PBEsol predicts that rhombohedral lithium bismuth titanium oxide (LiBiTi₂O₆) (space group R3, rhombohedral) (+2% (0001) biaxial strain) has a strain energy Es of 7.566 meV atom⁻¹ and a mean in-plane stress σ∥ (positive = tensile) of 5.260 GPa.
PBE gives Al7PAs6 (space group R3m) (-1.2% uniaxial strain along [0001]) a strain energy Es of 1.352 meV atom⁻¹ and a uniaxial normal stress (compression negative) of -1.540 GPa.
PBE+D3(BJ) gives chalcopyrite ZnSnP₂ (space group I4̄2d, tetragonal) (uniaxial strain ∥ [001]: +3%, transverse dimensions constant) a strain energy Es of 6.788 meV atom⁻¹ and a uniaxial normal stress (compression negative) of 3.020 GPa.
PET-OMat-S (machine-learned potential) gives VN (space group P63/mmc) (-1% biaxial strain in the (0001) plane) a strain energy Es of 3.312 meV atom⁻¹ and a mean in-plane stress σ∥ (positive = tensile) of -6.238 GPa.
PET-OMat-S (machine-learned potential) gives Sc2BiFeO6 (space group R3) (+1.5% biaxial strain in the (11-20) plane) a strain energy Es of 3.706 meV atom⁻¹ and a mean in-plane stress σ∥ (positive = tensile) of 3.090 GPa.
PET-OMat-S (machine-learned potential) predicts that tetragonal sodium scandium bismuth antimonide (Na₂ScBiSb) (space group P4/nmm, tetragonal) (+0.8% (001) biaxial strain) has a strain energy Es of 1.308 meV atom⁻¹ and a mean in-plane stress σ∥ (positive = tensile) of 0.807 GPa.
LDA predicts that Sn6SSe2Te3 (space group C2/m) (-1% biaxial strain in the (001) plane) has a strain energy Es of 1.418 meV atom⁻¹ and a mean in-plane stress σ∥ (positive = tensile) of -0.831 GPa.
PET-MAD-S 1.6 (machine-learned potential) gives tetragonal barium strontium niobium oxide (BaSr₂Nb₃O₉) (space group P4/mmm, tetragonal) (-0.75% (001) biaxial strain) a strain energy Es of 1.836 meV atom⁻¹ and a mean in-plane stress σ∥ (positive = tensile) of -3.011 GPa.
PBEsol predicts that monoclinic Ge₂Sb₂Te₅ (space group Cm, monoclinic) (uniaxial [001] strain of +1.2%) has a strain energy Es of 0.911 meV atom⁻¹ and a uniaxial normal stress (compression negative) of 0.830 GPa.
MACE-MPA-0 (machine-learned potential) gives Pb2NbRuO6 (space group P4/mmm) (-1.5% biaxial strain in the (001) plane) a strain energy Es of 5.133 meV atom⁻¹ and a mean in-plane stress σ∥ (positive = tensile) of -4.176 GPa.
SevenNet-l3i5 (machine-learned potential) predicts that orthorhombic barium silver zirconium telluride (BaAg₂ZrTe₄) (space group Cmm2, orthorhombic) (uniaxial [100] strain of +3%) has a strain energy Es of 1.830 meV atom⁻¹ and a uniaxial normal stress (compression negative) of 0.603 GPa.
PET-OMat-S (machine-learned potential) gives C40 MoSi₂ ((0001) plane strained biaxially by +3%, remaining dimensions unchanged) a strain energy Es of 30.75 meV atom⁻¹ and a mean in-plane stress σ∥ (positive = tensile) of 11.15 GPa.
MACE-MPA-0 (machine-learned potential) predicts that rhombohedral Mg₂TiGeO₆ (space group R3, rhombohedral) (+1% (0001) biaxial strain) has a strain energy Es of 2.516 meV atom⁻¹ and a mean in-plane stress σ∥ (positive = tensile) of 3.861 GPa.
Stillinger-Weber (force field) predicts that a sheet of WMoS2Se2 (+3.2% uniaxial strain along a shortest lattice vector, other dimensions held) has a strain energy Es of 10.57 meV atom⁻¹ and a 2D uniaxial stress σ (positive in tension) of 3.453 N/m.
PBEsol predicts that trigonal SiC (space group P3m1, trigonal) (+1.5% (0001) biaxial strain) has a strain energy Es of 8.145 meV atom⁻¹ and a mean in-plane stress σ∥ (positive = tensile) of 8.426 GPa.
MACE-MPA-0 (machine-learned potential) predicts that tetragonal yttrium scandium indium nitride (Y₂ScInN₄) (space group I4̄m2, tetragonal) ((001) plane strained biaxially by +4.5%, remaining dimensions unchanged) has a strain energy Es of 54.30 meV atom⁻¹ and a mean in-plane stress σ∥ (positive = tensile) of 12.51 GPa.